Simulation summary

According to r2SCAN, GaSb (F-43m) at a substitutional O doping level of 5.5×10²⁰ cm⁻³ (Sb-site dopant fraction x = 3.12%) (neutral dopants repeated periodically, r2SCAN-rVV10 lattice constants of the undoped host, site symmetry 3m, SOC neglected) (remark: not checked against measurements; another form is close in energy, and other methods may prefer it; its carriers are neither clearly free nor bound) has a L-valley offset from the conduction band edge in the undoped material of 0.194 eV and an undoped-host conduction valley offset from the CBM at 0.81 along Γ→X of 0.557 eV.
According to TASK on r²SCAN geometries, GaP (F-43m) at a substitutional Ge doping level of 7.7×10²⁰ cm⁻³ (P-site dopant fraction x = 3.12%) (neutral dopants in a periodic supercell, undoped r2SCAN lattice parameters, without SOC) (remark: not checked against measurements) has a L-valley offset from the conduction band edge in the undoped material of 0.232 eV, a Δ(EL − Ec) of the L conduction valley on doping of 0.002 eV, a Γ-valley energy relative to the conduction band minimum in the undoped host of 0.797 eV and a Γ-valley energy relative to the conduction band edge (doped minus undoped) of 0.042 eV.
At the LAK on r²SCAN geometries level, GaP (F-43m) at a substitutional S doping level of 7.7×10²⁰ cm⁻³ (P-site dopant fraction x = 3.12%) (neutral dopants in a periodic supercell, undoped r2SCAN lattice parameters, without SOC) (remark: not checked against measurements) shows a L-valley offset from the conduction band edge in the undoped material of 0.230 eV, a Δ(EL − Ec) of the L conduction valley on doping of 0.029 eV, a Γ-valley energy relative to the conduction band minimum in the undoped host of 0.665 eV and a Γ-valley energy relative to the conduction band edge (doped minus undoped) of -0.034 eV.
According to HSE06 on r²SCAN geometries, ZnTe (F-43m) with I on 6.25% of the Te sites (1.1×10²¹ cm⁻³) (periodic array of neutral dopants, at the undoped r2SCAN+rVV10 lattice, no spin-orbit coupling) (remark: not checked against measurements) has a L-valley offset from the conduction band edge in the undoped material of 0.398 eV and a Δ(EL − Ec) of the L conduction valley on doping of 0.038 eV.
According to LAK on r²SCAN geometries, GaP (F-43m) at a substitutional Te doping level of 3.9×10²⁰ cm⁻³ (P-site dopant fraction x = 1.56%) (neutral dopants in a periodic supercell, undoped r2SCAN lattice parameters, without SOC) (remark: not checked against measurements) has a L-valley offset from the conduction band edge in the undoped material of 0.229 eV, a Δ(EL − Ec) of the L conduction valley on doping of 0.014 eV, a Γ-valley energy relative to the conduction band minimum in the undoped host of 0.660 eV and a Γ-valley energy relative to the conduction band edge (doped minus undoped) of 0.035 eV.
At the LAK on r²SCAN geometries level, SiGe (F-43m) with 6.25% of the Ge atoms replaced by O (1.5×10²¹ cm⁻³) (ordered alloy, periodic array of neutral dopants, at the undoped r2SCAN lattice, site symmetry mm2, no spin-orbit coupling) (remark: not checked against measurements; the host is distorted throughout the cell) shows a L-valley offset from the conduction band edge in the undoped material of 0.451 eV.
At the LAK on r²SCAN geometries level, GaSb (F-43m) with Ge on 6.25% of the Sb sites (1.1×10²¹ cm⁻³) (periodic array of neutral dopants, at the undoped r2SCAN+rVV10 lattice, no spin-orbit coupling) (remark: not checked against measurements) shows a L-valley offset from the conduction band edge in the undoped material of 0.132 eV, a Δ(EL − Ec) of the L conduction valley on doping of 0.027 eV, an undoped-host conduction valley offset from the CBM at 0.81 along Γ→X of 0.467 eV and a Δ-valley shift with respect to the CB edge due to doping (valley at 0.81 of Γ→X) of 0.042 eV.
According to HSE06 on r²SCAN geometries, AlSb (F-43m) at a substitutional Zn doping level of 5.4×10²⁰ cm⁻³ (Al-site dopant fraction x = 3.12%) (ordered doping with neutral centers, lattice parameters constrained to undoped r2SCAN+rVV10 values, excluding spin-orbit coupling) (remark: not checked against measurements) has a L-valley offset from the conduction band edge in the undoped material of 0.191 eV, a Δ(EL − Ec) of the L conduction valley on doping of -0.003 eV, a Γ-valley energy relative to the conduction band minimum in the undoped host of 0.527 eV and a Γ-valley energy relative to the conduction band edge (doped minus undoped) of -0.006 eV.